| crystal | symmetry | experiment | functional | formation energy [eV atom⁻¹] |
|---|---|---|---|---|
| Cs3RbSe2 | Pmc21 | - | r²SCAN+rVV10 | -1.31 |
| LiTlF4 | I41/a | - | r2SCAN | -2.43 |
| K2ReI6 | Fm-3m | - | PBE | -0.63 |
| LaSmAl | Pnma | - | r2SCAN | -0.29 |
| Li11Mn2Br2Cl13 | Immm | - | r²SCAN+U+rVV10 | -1.90 |
| Nb3Co3Sb4 | I-43d | - | r²SCAN+rVV10 | -0.13 |
| CsPtAs3 | Cmcm | - | r²SCAN+rVV10 | -0.20 |
| SrSn2P2 | P63/mmc | - | r2SCAN | -0.55 |
| Gd2CO | I41/amd | - | r2SCAN | -1.82 |
| CaV2O5 | Pmmn | - | r2SCAN | -2.92 |
| Gd2MgCu | Fm-3m | - | PBE | -0.07 |
| CsLiF2 | Ima2 | - | r²SCAN0 | -3.01 |
| YScPt2 | P63/mmc | - | r2SCAN | -1.27 |
| Mg(HSO4)2·H2O | C2/c | - | r²SCAN+rVV10 | -1.56 |
| Hf6Pt2As | P-62m | - | r2SCAN | -0.77 |
| MgAlCrO4 | Imma | - | r2SCAN | -2.94 |
| LiGaO2 | P4/mmm | - | PBE | -1.78 |
| FeS | I-4m2 | FeS (Fe-rich pyrrhotite): formation enthalpy = -23.9 kcal/mol | r2SCAN | -0.50 |
| BaRh2Sb2 | I4/mmm | - | r²SCAN+rVV10 | -0.77 |
| ScAgSn | Pnma | - | r2SCAN | -0.48 |
| I-Cu2WSe4 | - | - | r2SCAN | -0.40 |
| Ac2MgS4 | I-42d | - | r2SCAN | -2.17 |
| CoMoI5 | C2/m | - | r²SCAN+U+rVV10 | -0.39 |
| MgNiCl4 | R-3m | - | r²SCAN+U | -1.59 |